Calculated properties

When a neutral vacant O site (Va_O) in ordered Li3OCl0.5Br0.5 (space group P4/mmm, #123) (cell size N_atoms = 30) is calculated with PBEsol, the calculated widest band gap in the vicinity of the Fermi level is 2.687 eV and the calculated electronic gap between occupied and empty levels is 1.419 eV.

When a neutral vacant Te site (Va_Te) (site 1 of 4) in ordered W0.25Mo0.75Te2 (space group Imm2, #44) (cell size N_atoms = 24) is calculated with optB88-vdW, the calculated electronic gap between occupied and empty levels is 0.144 eV.

When a (010)-oriented Ga3P2Sb surface (space group Imm2, #44) (slab thickness = 6.1 Å) is calculated with PBEsol, the work function φ is 4.64 eV.

When neutral S on the Mo site (S_Mo) in ordered Mo0.5W0.5S2 (space group P-6m2, #187) (cell size N_atoms = 24) is calculated with r2SCAN+D3(BJ), the mean outward NN displacement Δr around the defect is 0.025 Å and the largest atomic shift in the host crystal is 0.058 Å.

In the lab, Al2O3 (C2/m) shows a band gap of 7.4 eV (θ). We ran PBE on θ-alumina (space group C2/m, #12) and found that its calculated energy gap is 4.43 eV.

We ran PBEsol on ZrS2 (zirconium disulfide) (space group P2_1/c, #14) and found that its volume is 19.8 Å3/atom.

When the (001) surface of MnP-type NiSi (space group Pnma) (5.6 Å film) is calculated with PBE, the surface formation energy is 1.87 J/m².

Experiment gives BN (hexagonal, P63/mmc) a formation enthalpy of -254.4 kJ/mol (298 K). When BN (space group Fmm2) is calculated with revPBE (remark: doubtful: it includes the strain energy of another functional's geometry), the formation energy per atom is -1.12 eV/atom.